When the reaction SiCl2(g) → SiCl2* (addition to dangling bonds; the Si atom bridges the two sites) at two neighbouring rebonded atoms at a step's foot (bare Si and bare Si) on clean 2×1-reconstructed Si(001) surface containing rebonded SB steps (lateral cell area of 4.73 nm²) is calculated with r2SCAN+rVV10 (remark: a structure isn't fully relaxed; the steps were kept buckled, though a level form with spins is lower in some methods), the ΔE$_{ZPE}$ of the product state, referenced to the separated reactants is 0.08 eV.
When hydrogen at the antimony position in cubic GaSb (charge state -2, off-site H (interstitial–vacancy-like), free-carrier scattering neglected, defect concentration 1×10²⁰ cm⁻³) is calculated with HSE06 (partly with r2SCAN force constants) + T-matrix and Boltzmann transport (remark: the same calculation in r2SCAN missed its lab check on dopants that give free carriers; from a small supercell, whose images affect the defect strongly; rough, as an atom is too loosely held to be harmonic), the κ$_{lat}$ at room temperature with the defects modeled as pure mass disorder is 28.6 W/mK.
When sulfur at the oxygen position in ZnGaInO$_4$ (No. 10) (Ga and Zn ordered in rows, charge +1, spin 1/2, on the O site with 2 Ga and 2 Zn at a mean 2.03 Å, about Cs symmetry, nucleus: O with 2 Ga at 1.89 Å and 1 Zn at 2.02 Å, 2.92 Å from the atom with the most spin) is calculated with hybrid DFT (HSE06) (remark: this charge is never the stable one), the isotropic hyperfine interaction with the oxygen-17 nucleus is -14.9 MHz, the electron–nuclear dipolar coupling constant T for ¹⁷O (A∥ = A$_{iso}$ + 2T) is -6.44 MHz, the ¹⁷O quadrupolar coupling constant C$_Q$ is 6.16 MHz, the quadrupole asymmetry parameter is 0.29, the spin density integrated over the atom's Voronoi cell is 0.036 electrons and the integrated s spin density inside the atomic PAW sphere is 0.002 electrons.
We ran rev-vdW-DF2 on SiF$_2$(ads) on Si-terminated WSi$_2$(112), tetragonal phase (remark: this method missed its lab check) and found that its E$_{ad}$ (negative = bound) is -1.85 eV and its energy of formation from HF(g), SiH$_4$(g) and H$_2$(g) is -2.95 eV.